Calculated properties

Compound & System & Method & Result \\
\hline
the gas-phase protolysis Pt(CH3)2Cp(OH) + H2O → Pt(CH3)Cp(OH)2 + CH4 & - & ωB97X-D3(BJ) & Pt-O distance (new bond, first product) 1.98 Å; Pt–O Mayer bond order in the first product (new bond) 0.86; Hirshfeld partial charge on the Pt atom of the first product 0.59 e; length of the new hydrogen–carbon bond in the second reaction product 1.10 Å; H–C Mayer bond order in the second product (new bond) 1.00 \\
the reactant complex of the gas-phase protolysis Pt(acac)2 + CH3CH(CH3)OH → Pt(CH3CH(CH3)O)(acac) + Hacac & singlet; Hacac: acetylacetone (enol), acac: acetylacetonate & ωB97X-D3(BJ) & r(Pt–O) of the scissile bond 1.99 Å; bond order (Mayer) of the Pt–O bond broken on going from reactants to products 1.19; r(H–O) of the scissile bond 0.97 Å; bond order (Mayer) of the H–O bond broken on going from reactants to products 0.95; r(Pt–O) for the bond made in the reaction 3.92 Å; bond order (Mayer) of the Pt–O bond formed on going from reactants to products 0.00 \\
product complex of the gas-phase silylation Pt(acac)2 + SiH2Cl2 → Pt(SiHCl2)(acac) + Hacac & singlet; Hacac: acetylacetone (enol), acac: acetylacetonate & ωB97X-D3(BJ) & r(Pt–O) of the scissile bond 2.02 Å; bond order (Mayer) of the Pt–O bond broken on going from reactants to products 0.50; r(H–Si) of the scissile bond 3.15 Å; bond order (Mayer) of the H–Si bond broken on going from reactants to products 0.00; r(Pt–Si) for the bond made in the reaction 2.26 Å; bond order (Mayer) of the Pt–Si bond formed on going from reactants to products 1.10 \\